| crystal | system | theory | remark | result |
|---|---|---|---|---|
| B1 MgO with 1 substitutional Be on the Mg sublattice per 16-formula-unit supercell | (111) film at +2% biaxial strain, space group Cm, pseudocubic axes a ≤ b ≤ c, single domain at 0 K and fixed strain | GGA-PBEsol | the same calculation in r2SCAN+rVV10 missed its lab check; r2SCAN+rVV10 misses the rise in permittivity seen in real (Be,Mg)O films | mean static dielectric constant ε0 11.2; static dielectric constant perpendicular to the film 11.0; static relative permittivity along the a axis 11.0; static dielectric constant along b 11.3; c-axis static κ 11.3 |
| bismuth-doped TiO2 anatase with interstitial hydrogen (1 Bi in place of Ti and 1 H_int in 8 formula units) | space group P1, lowest-energy configuration sampled, fully relaxed at zero pressure, a ≤ b in the parent anatase frame, single domain, strain held fixed, 0 K | r²SCAN+rVV10 with PBEsol's Born charges and ε∞ | this method missed its lab check; the cell is polar, so this may be a frozen ferroelectric's response | mean static dielectric constant ε0 39.9; static relative permittivity along the a axis 37.0; static dielectric constant along b 54.1; c-axis static κ 28.6 |